| formula | symmetry | functional | calculated band gap [eV] |
|---|---|---|---|
| orthorhombic Ba2OCl2 | No. 72 | r2SCAN | 3.75 |